DFT results

Ni₃Rh (space group I4/mmm) by PET-OMat-S (machine-learned potential) → lowest zone-center optical phonon frequency (negative if imaginary) 172.5 1/cm
MgZr2Cu (space group P4mm) by DFT-PBEsol → elastic stiffness c13 65.99 GPa, elastic stiffness c33 120.4 GPa, elastic stiffness c44 52.43 GPa, intraband plasma frequency ωp (isotropic average) 3.969 eV, Drude ħω_p (ab-plane component) 4.042 eV, intraband plasma frequency ωp (E ∥ c) 3.820 eV
IrNi₃Ta₂ (space group R3̄m), at the lattice parameters of Ta₂CoNi₃ by hybrid DFT (HSE06) → lowest zone-center optical phonon frequency (negative if imaginary) -71.93 1/cm
silica (space group Ibam), biaxially strained by -3.6% in the (010) plane by HISS → calculated band gap 8.86 eV; vs measured: unstrained SiO2 (amorphous, fused silica): band gap 9.0 eV (298 K)
W₂InScO₈ (space group P3̄m1) by hybrid DFT (HSE06) → calculated band gap 4.86 eV
Hf₃WSe₈ (space group P6̄m2) by DFT (LDA) (remark: doubtful: it includes the strain energy of another functional's geometry) → E_f -0.97 eV/atom
Zr2TaNb5S12 (space group P1) by hybrid DFT (HSE06) → mean atomic volume 21.2 Å3/atom
La2Ir2Ni (space group Immm) by DFT (r2SCAN) → lowest zone-center optical phonon frequency (negative if imaginary) 64.65 1/cm